According to HSE06-D3(BJ)//r2SCAN+rVV10, Si2Cl6 adsorbed on methylated a-SiO₂ slab modeling SiOCH, bearing 2.8 Si-CH₃ groups and 1.4 OH groups per nm² (1.45 nm² periodic slab model) (remark: not checked against measurements; one patch of a glass that a learned potential made; the slab may have a lower form) has a molecular adsorption energy (negative if bound) of -0.71 eV.